Compound  Space group  Case  Functional  Remark  Result
dipolar dissociation (DD) channel e⁻ + SiH2ClI → H⁻ + [SiHClI]⁺ + e⁻ (gas phase)  -  -  B2GP-PLYP-D3(BJ)//ωB97X-D3(BJ)  not checked against measurements  thermochemical threshold energy at 0 K 10.69 eV
the gas-phase reaction [Bi(OEt)3]2 → 2 Bi(OEt)3  -  -  a collision-limit estimate on r²SCAN-D4//PBE0-D3(BJ)  not checked against measurements  log10 of an upper bound on the high-pressure rate constant in s⁻¹ (200 °C) 11.5
the first transition state in the aqueous cleavage of the Si-O bond of Si(OH)3-OSn(OH)3 (a cluster model of a silicate of Sn) by HF with H3O⁺  -  3 further explicit waters, etchant at 1 mol/L, its parts already together, associative path; at this point: Si-F forms and H transfer  B3LYP-D4/C-PCM  -  Si-O distance (bond to the leaving group) 1.634 Å; magnitude of the imaginary frequency 148 cm-1; Si-F distance (forming bond) 2.048 Å; angle between the forming bond and the bond to the leaving group 86 degrees
monoclinic ZrO2  P21/c  Cu on Zr's site, charge +2, spin 3/2, about C1 symmetry, nucleus: Zr with 7 O at 2.04 to 2.36 Å, 2.36 Å from the atom with the most spin  HSE06 hybrid DFT  hardly checked against measurements for such a metal; a lower, rearranged state exists; the ground state is unsure; the isotropic part is numerically unsure by about 3 MHz; the isotropic part lacks core polarization  principal ⁹¹Zr hyperfine value (smallest in size) 5.71 MHz; principal ⁹¹Zr hyperfine value (middle in size) 6.18 MHz; principal ⁹¹Zr hyperfine value (largest in size) 6.44 MHz
NH2 adsorbed on Pt(111)  -  surface cell area 1.29 nm²  RPBE//rev-vdW-DF2  -  mean formation energy per adsorbate (11.7 per nm², against NH3(g) and H2(g)) 1.02 eV
baddeleyite-type HfO2  -  Fe_Hf defect, most favourable atomic arrangement for each defect charge  HSE06 hybrid DFT  the spin is unsure; the supercell may bias an open shell's anisotropy; not checked against measurements  slope of the formation energy with tensile biaxial strain in the (001) plane (charge 0) 111 meV/%; slope of the formation energy with tensile strain under uniaxial stress along [100] (charge 0) 21 meV/%
V3Si  #223  anti-site disordering, long-range atomic order 0.75, ordered limit 1, random limit 0  DFT (PBEsol)  -  shortest distance from Si to the nearest Si 2.36 Å; shortest distance from Si to the nearest V 2.34 Å; shortest distance from V to the nearest V 2.26 Å
reaction Mo((CH3)3CN)2Cl2* → Mo((CH3)3CN)2Cl* + Cl* on Mo(110)  -  -  rev-vdW-DF2  this method puts whole depositions too far uphill  reaction energy (each species adsorbed separately) -0.16 eV
tin at the (10-11)[1-210] symmetric tilt grain boundary in hcp ruthenium  -  one segregated atom for every 0.66 nm² of boundary  r2SCAN meta-GGA  this method missed its lab check  segregation energy from a substitutional site in bulk Ru (negative if bound) (most stable site) -0.23 eV
amorphous AlF3  -  reaction AlCl* + F* + SiCl4(g) → AlCl2* + SiFCl3(g) at a top Al atom (originally bonded to 5 F), 1.39 nm² cell  r²SCAN+rVV10  not checked against measurements; one site of one small amorphous model  reaction energy of the ligand's uptake -0.06 eV
gaseous Ti(NCO)4  -  name: tetrakis(isocyanato)titanium  ωB97M-V//ωB97X-D3(BJ)  -  change in the cation's energy on relaxing from the neutral's geometry -0.39 eV; change in the anion's energy on relaxing from the neutral's geometry -0.67 eV
amorphous indium gallium zinc oxide with an atomic ratio of In:Ga:Zn = 1:4:1  -  Zn atom (bonded to 4 O; 3.38 Å from the defect) at an O vacancy holding one H (charge +1; as H on metal; the missing O was bonded to 1 In and 2 Ga; nearest metals Ga at 1.7 Å, Ga at 1.9 Å, In at 2.2 Å, Ga at 3.4 Å and In at 3.4 Å)  LAK on r²SCAN geometries  such values missed their lab check; a learned potential made the glass  quadrupole coupling C_Q of ⁶⁷Zn 24.8 MHz